Computed values

Formula; Symmetry; Method; Result
Zr5NiSb3; P63/mcm; r²SCAN; "compliances at 0 K (S11 + S12) 3.63 1/TPa; compliances at 0 K (S13) -1.00 1/TPa; compliances at 0 K (S33) 4.99 1/TPa"
ordered Mg0.5Hg0.5SiAs2; I-4, No. 82; r²SCAN; "compliances at 0 K (S11 + S12) 11.8 1/TPa; compliances at 0 K (S13) -7.28 1/TPa; compliances at 0 K (S33) 20.7 1/TPa"
ZrGeSb; P4/nmm; r²SCAN; "compliances at 0 K (S11 + S12) 4.59 1/TPa; compliances at 0 K (S13) -1.20 1/TPa; compliances at 0 K (S33) 5.35 1/TPa"
10H-SZn; -; r²SCAN; "compliances at 0 K (S11 + S12) 6.25 1/TPa; compliances at 0 K (S13) -1.90 1/TPa; compliances at 0 K (S33) 8.06 1/TPa"
B6Nb5; Cmmm, No. 65; r²SCAN; "compliances at 0 K (S11) 2.05 1/TPa; compliances at 0 K (S22) 2.03 1/TPa; compliances at 0 K (S33) 2.45 1/TPa; compliances at 0 K (S12) -0.29 1/TPa; compliances at 0 K (S13) -0.60 1/TPa; compliances at 0 K (S23) -0.54 1/TPa"
V2AlC MAX phase; P63/mmc; r²SCAN; "compliances at 0 K (S11 + S12) 2.69 1/TPa; compliances at 0 K (S13) -0.82 1/TPa; compliances at 0 K (S33) 3.45 1/TPa"
Cr5B3; I4/mcm; r²SCAN; "compliances at 0 K (S11 + S12) 1.61 1/TPa; compliances at 0 K (S13) -0.53 1/TPa; compliances at 0 K (S33) 2.19 1/TPa"
As2Ni4Y; P4_2/mnm, No. 136; r²SCAN; "compliances at 0 K (S11 + S12) 4.52 1/TPa; compliances at 0 K (S13) -2.12 1/TPa; compliances at 0 K (S33) 5.88 1/TPa"